Computed values

r²SCAN+U+rVV10 gives tetragonal MnZnI4 (#112) a volume of 37.4 Å³ per atom.